Computed values

compound	space group	case	experiment	theory	result
CsGaSe2	C2/c	As substituting for Se, 1 in 16	-	HSE06	computed widest gap in the density of states around EF 1.641 eV; computed HOMO-LUMO gap 1.606 eV; net spin magnetic moment per cell 1 Bohr magnetons; highest spin magnetic moment among all atomic sites 0.435 Bohr magnetons
1T-HfS2	-	Ge replacing S (Ge_S), with 5.56% germanium	undoped HfS2 (P-3m1): band gap 1.96 eV	DD-RSH-CAM	computed widest gap in the density of states around EF 0.381 eV; computed HOMO-LUMO gap 0.000 eV
Cs2CaSe2	C2/c	P replacing Se (P_Se), 1 in every 12 substituted	-	HSE06	computed widest gap in the density of states around EF 1.561 eV; computed HOMO-LUMO gap 1.561 eV; net spin magnetic moment per cell 1 Bohr magnetons
wurtzite-derived BeSiN2	-	Ag replacing Si (Ag_Si), 1 in every 8 substituted	-	HSE06	computed widest gap in the density of states around EF 3.982 eV; computed HOMO-LUMO gap 1.655 eV; net spin magnetic moment per cell 3 Bohr magnetons; highest spin magnetic moment among all atomic sites 0.516 Bohr magnetons